Calculated properties

Task: estimate the DFT-r2SCAN result for the recoil ejection of HfS from the surface of reconstructed bare m-HfO2 (001) doped with S on O sites (8.5 nm⁻²) (kick along the outward normal to the group HfS as a whole with ligands that it shared with its neighbours, which has 2 Hf-O, 3 Hf-S and 1 S-Hf bonds to the surface and whose Hf lies 1.38 Å below the highest atom, 1.06 nm² cell at 0 K) (remark: not checked against measurements).
Answer: unrelaxed removal energy of neutral HfS (all atoms fixed) 14.71 eV

Task: estimate the DFT-r2SCAN result for the recoil ejection of OH from the surface of H-terminated Si0.5Ge0.5(100)-(2×1), one H per dimer atom, with added O at 19.6 nm⁻² (kick along the outward normal to the group OH as a whole, which has 1 O-Si bond to the surface and whose O lies 1.43 Å below the highest atom, 1.22 nm² cell at 0 K) (remark: not checked against measurements).
Answer: unrelaxed removal energy of neutral OH (all atoms fixed) 5.87 eV

Q: What does r2SCAN+rVV10 on r2SCAN geometries give for the recoil ejection of F from the surface of hydroxylated α-Al2O3(0001), with 15.3 bridging OH per nm², then modified (added HF: 0.7 per nm²) (kick along the outward normal to the F atom, which has 2 F-Al bonds to the surface and lies 3.22 Å below the highest atom, 1.37 nm² cell at 0 K) (remark: not checked against measurements)?
A: The unrelaxed removal energy of neutral F (all atoms fixed) is 7.83 eV.

Task: estimate the HSE06 on r2SCAN geometries result for the recoil ejection of Cl from the surface of initially bare Ge(100), with buckled dimers (p(2×2)), then modified (added HCl: 4.7 per nm²) (kick along the outward normal to the Cl atom, which has 1 Cl-Ge bond to the surface and is outermost, 1.28 nm² cell at 0 K) (remark: the same calculation in r2SCAN missed its lab check on differences between elements' cohesive energies).
Answer: unrelaxed removal energy of neutral Cl (all atoms fixed) 3.70 eV

Task: estimate the RPBE on r2SCAN geometries result for the recoil ejection of N from the surface of bare tetragonal W2N(001), of the β-Mo2N type (kick along the outward normal to the N atom, which has 5 N-W bonds to the surface and is outermost, 1.46 nm² cell at 0 K) (remark: not checked against measurements).
Answer: unrelaxed removal energy of neutral N (all atoms fixed) 7.86 eV

Q: What does RPBE on r2SCAN geometries give for the recoil ejection of Ti from the surface of initially clean TiN(100) surface with O added to a coverage of 11.2 × 10¹⁴ cm⁻² (kick along the outward normal to the Ti atom, which has 1 Ti-N and 4 Ti-O bonds to the surface and lies 0.42 Å below the highest atom, 0.71 nm² cell at 0 K) (remark: not checked against measurements; the free atom's calculated spin isn't the real one's)?
A: The unrelaxed removal energy of neutral Ti (all atoms fixed) is 17.23 eV.

Task: estimate the RPBE on r2SCAN geometries result for the recoil ejection of MoCl from the surface of single layer of MoS2, modified by S→Cl substitution at 8.6 per nm² (kick along the outward normal to the group MoCl as a whole with ligands that it shared with its neighbours, which has 3 Mo-S, 2 Mo-Cl and 2 Cl-Mo bonds to the surface and whose Mo lies 1.97 Å below the highest atom, 1.40 nm² cell at 0 K) (remark: not checked against measurements).
Answer: unrelaxed removal energy of neutral MoCl (all atoms fixed) 7.80 eV

Q: What does RPBE on r2SCAN geometries give for the recoil ejection of GaCl from the surface of initially bare amorphous InGaZnO4, then modified (added HCl: 6.0 per nm²) (kick along the outward normal to the group GaCl as a whole with ligands that it shared with its neighbours, which has 4 Ga-O and 1 Cl-Zn bonds to the surface and whose Ga lies 3.52 Å below the highest atom, 1.16 nm² cell at 0 K) (remark: not checked against measurements; a learned potential made the glass)?
A: The unrelaxed removal energy of neutral GaCl (all atoms fixed) is 7.40 eV.

Q: What does PBEsol on r2SCAN geometries give for the recoil ejection of Zn from the surface of rearranged form of fluorinated wurtzite ZnO(10-10), with F (kick along the outward normal to the Zn atom, which has 4 Zn-F and 1 Zn-O bonds to the surface and lies 1.34 Å below the highest atom, 1.34 nm² cell at 0 K) (remark: not checked against measurements)?
A: The unrelaxed removal energy of neutral Zn (all atoms fixed) is 8.31 eV.

Task: estimate the DFT-r2SCAN result for the recoil ejection of SiF from the surface of Si(100)-(2×1) surface with one OH and one H per dimer (all OH on one side of the dimer row) after substitution of F for OH at 3.4 sites/nm² (kick along the outward normal to the group SiF as a whole, which has 3 Si-Si bonds to the surface and whose Si lies 1.51 Å below the highest atom, 1.18 nm² cell at 0 K) (remark: this method missed its lab check on differences between elements' cohesive energies).
Answer: unrelaxed removal energy of neutral SiF (all atoms fixed) 6.39 eV

Q: What does r2SCAN+rVV10 on r2SCAN geometries give for the recoil ejection of W from the surface of initially adsorbate-free W(110) slab with O added at an areal density of 4.7 nm⁻² (kick along the outward normal to the W atom, which has 10 W-W and 2 W-O bonds to the surface and lies 1.15 Å below the highest atom, 0.85 nm² cell at 0 K) (remark: the same calculation in r2SCAN missed its lab check on differences between elements' cohesive energies; the free atom's calculated spin isn't the real one's)?
A: The unrelaxed removal energy of neutral W (all atoms fixed) is 11.39 eV.

Task: estimate the RPBE on r2SCAN geometries result for the recoil ejection of H2O from the surface of reconstructed amorphous SiO2 with OH, plus 1.4 HCl per nm² (kick along the outward normal to the group H2O as a whole, which has no covalent bonds to the surface and whose O lies 2.30 Å below the highest atom, 1.45 nm² cell at 0 K) (remark: not checked against measurements; a learned potential made the glass).
Answer: unrelaxed removal energy of neutral H2O (all atoms fixed) 0.49 eV

Q: What does DFT-r2SCAN give for the recoil ejection of ZrBr3 from the surface of (-111) facet of monoclinic ZrO2, bare before replacement of O by 2 Br at 6.8 nm⁻² (kick along the outward normal to the group ZrBr3 as a whole, which has 3 Zr-Br bonds to the surface and whose Zr lies 2.12 Å below the highest atom, 1.33 nm² cell at 0 K) (remark: not checked against measurements)?
A: The unrelaxed removal energy of neutral ZrBr3 (all atoms fixed) is 4.45 eV.

Task: estimate the RPBE on r2SCAN geometries result for the recoil ejection of Si from the surface of rearranged form of bare β-Si3N4(0001) (kick along the outward normal to the Si atom, which has 3 Si-N bonds to the surface and lies 0.66 Å below the highest atom, 1.50 nm² cell at 0 K) (remark: not checked against measurements).
Answer: unrelaxed removal energy of neutral Si (all atoms fixed) 12.21 eV

Task: estimate the RPBE on r2SCAN geometries result for the recoil ejection of N from the surface of initially adsorbate-free Cu(111) slab with N added at an areal density of 6.1 nm⁻² (kick along the outward normal to the N atom, which has 4 N-Cu bonds to the surface and lies 0.16 Å below the highest atom, 0.66 nm² cell at 0 K) (remark: the same calculation in r2SCAN missed its lab check on differences between elements' cohesive energies).
Answer: unrelaxed removal energy of neutral N (all atoms fixed) 4.83 eV

Task: estimate the PBEsol on r2SCAN geometries result for the recoil ejection of S from the surface of initially adsorbate-free Mo(100) slab with S added at an areal density of 1.3 nm⁻² (kick along the outward normal to the S atom, which has 5 S-Mo bonds to the surface and is outermost, 0.79 nm² cell at 0 K) (remark: the same calculation in r2SCAN missed its lab check on differences between elements' cohesive energies).
Answer: unrelaxed removal energy of neutral S (all atoms fixed) 7.39 eV